First-principles data

Q: What does r²SCAN give for intermetallic MnGa (Cmcm, orthorhombic) (remark: without LO-TO splitting)?
A: The highest-frequency Γ mode without LO–TO splitting is 258 cm⁻¹.

Q: What does PET-OMat-S (machine-learned potential) give for tungsten zirconium titanium nitride (W3ZrTi2N6) (P4/mmm, tetragonal)?
A: The lowest zone-centre optic mode frequency (negative when imaginary) is -140.9 cm⁻¹.

Q: What does GGA-PBEsol give for CuAuIn4 (P4/mmm)?
A: The lowest zone-centre optic mode frequency (negative when imaginary) is 66.84 cm⁻¹.

Task: estimate the r2SCANh result for AgHg2BSe2S2 (Pmn2_1, orthorhombic).
Answer: atomic volume 22 Å³ per atom